According to DFT-r2SCAN, CaZnOS (calcium zinc oxysulfide) [P6_3mc] has a density of 3.675 g cm⁻³, a mean NN distance of 2.111 angstrom, an a-axis lattice constant of 3.757 angstrom, a c-axis lattice parameter of 11.35 angstrom and a mean Ca-site bond distance (CN = 3) of 2.281 angstrom. In experiments on it, the density is 3.66 g/cm³ (hexagonal, calculated from lattice parameters) and a = 3.755 Å (hexagonal). According to SCAN+rVV10, Sc2Ti3Ir [R-3m] has a net magnetization of 0.66 μB per atom. At the DFT-PBEsol level, Si2GeSn [R3m] shows a density of states N(E) averaged over approximately EF ± 0.2 eV of 0.082 states/eV per atom. According to evGW@r²SCAN, ZnS (zinc(II) sulfide) [P3m1] has a theoretical energy gap of 3.99 eV. Measurements on ZnS (cubic, F-43m) find a band gap of 3.8 eV (single crystal). At the DFT-PBEsol level, InGa3AsSb3 [Cm] (under an applied pressure of 3 GPa) shows a cell volume per atom of 21.7 Å3/atom. According to PET-OMat-S (machine-learned potential), wurtzite beryllium selenide [P6_3mc] (under +4.5% shear between [1-100] and [11-20]) has a directionally averaged lattice thermal conductivity κL at 300 K of 77.06 W m-1 K-1, a κL (⊥ c, 300 K) of 78.00 W m-1 K-1, a κL along the c axis at 300 K of 75.19 W m-1 K-1 and an isotopically pure lattice thermal conductivity κ_pure at 300 K, averaged over x, y and z of 170.1 W m-1 K-1. According to PET-OMAD-S (machine-learned potential), AgAu2TeSe3I [Cm] ([001] axis strained uniaxially by -1.5%) (remark: without LO-TO splitting) has a maximum zone-center phonon frequency (no LO-TO splitting) of 217 cm⁻¹. At the DFT-PBEsol level, CaZnSbH [R-3m] shows an enthalpy of formation of -0.54 eV atom⁻¹.